DFT results

| Compound | Symmetry | System | Theory | Electron affinity [eV] |
|---|---|---|---|---|
| GeP | C2/m | two-dimensional structure, 1 monolayer | PBE+D3(BJ) | 4.0 |